Simulation summary

Task: estimate the transition-state theory on r2SCAN+rVV10 result for the etch step (*Si)SiF3 + HCl(g) → *SiH + SiClF3(g) (HCl breaking the last Si-Si back bond; once the site has reacted with 2 F2) on Si(111) surface with each topmost Si atom bonded to one F atom (cell area 1.15 nm²) (remark: this method missed its lab check on barriers; a lower path may exist; an adsorbed atom starts beneath the surface; other bonds change too).
Answer: log10 of the rate of crossing the barrier in s⁻¹ (from the gas at 1 Torr, per free site, 25 °C) -21.5, log10 of the rate of crossing the barrier in s⁻¹ (from the gas at 1 Torr, per free site, 250 °C) -11.1, log10 of the rate of crossing the barrier in s⁻¹ (from the gas at 1 Torr, per free site, 600 °C) -5.4 and log10 of the rate constant of crossing the barrier in s⁻¹ (from the adsorbed state, 25 °C) -14.0

Q: What does transition-state theory on HSE06-D3(BJ)//r2SCAN+rVV10 with a CCSD(T) cluster correction give for the etch step (*O)3Si(CF3) + HCl(g) → (*O)2SiCl(CF3) + *OH (HCl breaking the Si-O back bond) on α-cristobalite SiO2(101) with 4.9 single silanols per nm² (1.63 nm² cell) (remark: r2SCAN+rVV10 missed its lab check on barriers)?
A: The log10 of the rate of crossing the barrier in s⁻¹ (from the gas at 1 Torr, per free site, 25 °C) is -23.4, the log10 of the rate of crossing the barrier in s⁻¹ (from the gas at 1 Torr, per free site, 250 °C) is -12.5, the log10 of the rate of crossing the barrier in s⁻¹ (from the gas at 1 Torr, per free site, 600 °C) is -6.6, the log10 of the rate constant of crossing the barrier in s⁻¹ (from the adsorbed state, 25 °C) is -19.6, the log10 of the rate constant of crossing the barrier in s⁻¹ (from the adsorbed state, 250 °C) is -6.3 and the log10 of the rate constant of crossing the barrier in s⁻¹ (from the adsorbed state, 600 °C) is 0.8.